{"compound": "glassy Hf₂Si₂O₅N₂", "system": "reaction Hf-N + HCl → Hf-Cl + H-N of one molecule with one Hf-N bond, at one 2.55 Å bond picked as typical, with the attacked Hf bonded to 3 N and 3 O, and the leaving N to 2 Si and 2 Hf at angles of 94°, 97° and 132° to the bond", "method": "r2SCAN+rVV10", "remark": "this method missed its lab check on reaction energies; a learned potential made the glass; other bonds change too; the search is unsure in glasses with a metal; the molecule falls apart with no barrier; the attacked bond doesn't fully break; includes a lasting rearrangement of the glass", "free energy of reaction (each gas at 1 bar, 25 °C) [eV]": 0.55, "free energy of reaction (each gas at 1 bar, 400 °C) [eV]": 1.19, "free energy of reaction (each gas at 1 bar, 900 °C) [eV]": 2.01}
{"compound": "glassy Ga₂O₃", "system": "reaction Ga-O + H2S → Ga-SH + H-O of one molecule with one Ga-O bond, one bond chosen as representative, 2.01 Å long, coordination 6 O at the attacked Ga and 3 Ga at the leaving O, angles to the bond at that O 107° and 131°", "method": "r2SCAN+rVV10", "remark": "this method missed its lab check on reaction energies; a learned potential made the glass; other bonds change too; the search is unsure in glasses with a metal", "free energy of reaction (each gas at 1 bar, 25 °C) [eV]": 1.88, "free energy of reaction (each gas at 1 bar, 400 °C) [eV]": 2.55, "free energy of reaction (each gas at 1 bar, 900 °C) [eV]": 3.40}
{"compound": "Si₃₂P₄O₇₄ supercell representing PSG with Si/P = 8", "system": "reaction P=O + HCl → P(Cl)-OH of one molecule with one P=O bond, double bond of 1.45 Å with low transition-state and product energies, the attacked P in 4-fold O coordination, the double-bonded O in 1-fold P coordination", "method": "r2SCAN+rVV10", "remark": "this method missed its lab check on reaction energies; the glass is a bond-switching model", "free energy of reaction (each gas at 1 bar, 25 °C) [eV]": 1.25, "free energy of reaction (each gas at 1 bar, 400 °C) [eV]": 1.86, "free energy of reaction (each gas at 1 bar, 900 °C) [eV]": 2.66}
{"compound": "amorphous GeS2", "system": "reaction Ge-S + H2 → Ge-H + H-S of one molecule with one Ge-S bond, at one 2.25 Å bond picked for a low transition state, with the attacked Ge bonded to 4 S, and the leaving S to 2 Ge at an angle of 104° to the bond", "method": "r2SCAN+rVV10", "remark": "this method missed its lab check on reaction energies; a learned potential made the glass; other bonds change too; includes a lasting rearrangement of the glass", "free energy of reaction (each gas at 1 bar, 25 °C) [eV]": 0.34, "free energy of reaction (each gas at 1 bar, 400 °C) [eV]": 0.82, "free energy of reaction (each gas at 1 bar, 900 °C) [eV]": 1.46}
{"compound": "glassy InGaZnO₄", "system": "reaction Ga-O + HBr → Ga-Br + H-O of one molecule with one Ga-O bond, one site chosen for a low-lying TS, bond length 1.87 Å, attacked Ga neighbors: 5 O, leaving O neighbors: 2 Ga + 1 Zn, angles to the bond: 115°, 123°", "method": "r2SCAN+rVV10", "remark": "this method missed its lab check on reaction energies; a learned potential made the glass; other bonds change too; the search is unsure in glasses with a metal; the molecule falls apart with no barrier; the attacked bond doesn't fully break; includes a lasting rearrangement of the glass", "free energy of reaction (each gas at 1 bar, 25 °C) [eV]": 0.20, "free energy of reaction (each gas at 1 bar, 400 °C) [eV]": 0.82, "free energy of reaction (each gas at 1 bar, 900 °C) [eV]": 1.62}
{"compound": "SiN:H (Si-rich, amorphous, H content 13 at.%, model Si₅₂N₅₆H₁₆)", "system": "reaction Si-Si + H2 → Si-H + H-Si of one molecule with one Si-Si bond, at a single typical bond 2.37 Å long, where the attacked atom has 1 Si–H, 2 Si–N and 1 Si–Si bonds and the leaving atom has 2 Si–N and 2 Si–Si, its back-bonds at 105°, 115° and 124° to the reacting bond", "method": "r2SCAN+rVV10", "remark": "this method missed its lab check on reaction energies; the glass is a bond-switching model", "free energy of reaction (each gas at 1 bar, 25 °C) [eV]": 0.26, "free energy of reaction (each gas at 1 bar, 400 °C) [eV]": 0.77, "free energy of reaction (each gas at 1 bar, 900 °C) [eV]": 1.46}
{"compound": "glassy SnO₂", "system": "reaction Sn-O + H2 → Sn-H + H-O of one molecule with one Sn-O bond, one site selected for a low-lying transition state and product, d(Sn–O) = 1.93 Å, ∠Sn–O–Sn = 128°, attacked Sn with 5 O neighbors, leaving O with 2 Sn", "method": "r2SCAN+rVV10", "remark": "this method missed its lab check on reaction energies; a learned potential made the glass; the search is unsure in glasses with a metal; reducing the cations instead may be far more favourable; the attacked bond doesn't fully break", "free energy of reaction (each gas at 1 bar, 25 °C) [eV]": -0.24, "free energy of reaction (each gas at 1 bar, 400 °C) [eV]": 0.24, "free energy of reaction (each gas at 1 bar, 900 °C) [eV]": 0.88}
{"compound": "glassy As₂Se₃", "system": "reaction As-Se + HF → As-F + H-Se of one molecule with one As-Se bond, single 2.41 Å bond picked for low TS energy, attacked As 3-fold coordinated by Se, leaving Se 2-fold coordinated by As, bond angle at that Se 89°", "method": "r2SCAN+rVV10", "remark": "this method missed its lab check on reaction energies; a learned potential made the glass", "free energy of reaction (each gas at 1 bar, 25 °C) [eV]": 0.51, "free energy of reaction (each gas at 1 bar, 400 °C) [eV]": 1.03, "free energy of reaction (each gas at 1 bar, 900 °C) [eV]": 1.68}
{"compound": "glassy TiO₂", "system": "reaction Ti-O + HCl → Ti-Cl + H-O of one molecule with one Ti-O bond, one bond chosen as representative, 1.92 Å long, coordination 6 O at the attacked Ti and 3 Ti at the leaving O, angles to the bond at that O 102° and 160°", "method": "r2SCAN+rVV10", "remark": "this method missed its lab check on reaction energies; a learned potential made the glass; other bonds change too; the search is unsure in glasses with a metal; the molecule splits at another bond first; the attacked bond doesn't fully break", "free energy of reaction (each gas at 1 bar, 25 °C) [eV]": 1.77, "free energy of reaction (each gas at 1 bar, 400 °C) [eV]": 2.40, "free energy of reaction (each gas at 1 bar, 900 °C) [eV]": 3.21}
{"compound": "amorphous SiOCN with 11 at.% H (Si₄₀O₄₀N₁₈C₁₀H₁₄ model)", "system": "reaction Si-O + HCl → Si-Cl + H-O of one molecule with one Si-O bond, at a typical Si–O–Si linkage of 142°, breaking bond 1.6 Å, target Si bonded to 4 O, leaving O to 2 Si", "method": "r2SCAN+rVV10", "remark": "this method missed its lab check on reaction energies; the glass is a bond-switching model; the attacked bond doesn't fully break", "free energy of reaction (each gas at 1 bar, 25 °C) [eV]": 2.09, "free energy of reaction (each gas at 1 bar, 400 °C) [eV]": 2.68, "free energy of reaction (each gas at 1 bar, 900 °C) [eV]": 3.45}
{"compound": "glassy LaAlO₃", "system": "reaction Al-O + H2S → Al-SH + H-O of one molecule with one Al-O bond, local environment of one typical 1.78 Å bond: 4 O around the attacked Al, 2 Al and 2 La around the departing O, with angles of 95°, 100° and 135° to the bond at the latter", "method": "r2SCAN+rVV10", "remark": "this method missed its lab check on reaction energies; a learned potential made the glass; other bonds change too; the search is unsure in glasses with a metal; the molecule falls apart with no barrier; includes a lasting rearrangement of the glass", "free energy of reaction (each gas at 1 bar, 25 °C) [eV]": 3.22, "free energy of reaction (each gas at 1 bar, 400 °C) [eV]": 3.87, "free energy of reaction (each gas at 1 bar, 900 °C) [eV]": 4.70}